DFT results

We ran r2SCAN+U on rhombohedral Na2MnTeO6 in R3 and found that its bulk modulus is 91 GPa.
When the orthorhombic Sc3IrO(110) surface in Cmcm is calculated with r2SCAN, the work function is 3.3 eV.